First-principles data

r2SCAN+rVV10 run on amorphous phase of InGaZnO4, reaction Ga-O + HF → Ga-F + H-O of one molecule with one Ga-O bond, one site picked for a low TS (d(Ga–O) = 1.84 Å, CN(attacked Ga) = 4 O, CN(leaving O) = 3 Ga, ∠Ga–O–Ga = 114° and 152° to the bond), product (remark: a learned potential made the glass; other bonds change too; the molecule falls apart with no barrier; the attacked bond doesn't fully break) finished: distance of the departing oxygen atom from the attacked gallium atom = 1.89 Å, distance between the attacked Ga and the F of the molecule = 2.25 Å, distance of the transferred hydrogen atom from the molecule's fluorine atom = 2.57 Å, O(leaving)–H(transferred) distance = 0.99 Å